DFT results

Compound & Symmetry & Case & Functional & Result \\
\hline
LaLu₂TaO₇ & Cmcm & +1.5% biaxial strain in the (001) plane & SevenNet-0+D3(BJ) (machine-learned potential) & volume 13.5 Å³/atom \\
Zr₃SiP & Cmcm & - & DFT-r2SCAN & density of states within about 0.2 eV of the Fermi level 0.672 states/eV per atom \\
Y₅Mn₃Sb₈ & R3̄m & - & DFT-r2SCAN & volume 27.5 Å³/atom \\
Rh₄Cu₆NiRu & P1̄ & - & DFT-r2SCAN & formation energy 0.08 eV/atom \\